CrMg2F6 (P42/mnm) by r2SCAN+U → n-type DOS effective mass 7.7 m0, Nc at 300 K 5.3e+20 cm^-3, energy distance to the next-lowest conduction band with the same spin orientation 0.00 eV, energy distance to the bottom of the conduction band of opposite spin 1.09 eV, hole density-of-states effective mass 36 m0, valence-band effective DOS at 300 K 5.3e+21 cm^-3